Calculated properties

| formula | space group | system | functional | calculated band gap [eV] |
|---|---|---|---|---|
| Ba2 Pb1 S4 Sn1 | P2_1, #4 | - | GGA-PBE | 1.28 |
| Sn2Ge2SeTe3 | Cm | (010) surface, 6.5 Å film | RPBE | 0.76 |
| normal spinel magnesium orthostannate | Fd-3m, #227 | - | HSE06@PBE | 3.71 |
| I2 S1 Sb2 Se1 | Pmc2_1, #26 | atomically thin sheet, 1 layer | PBE+D3(BJ) | 1.70 |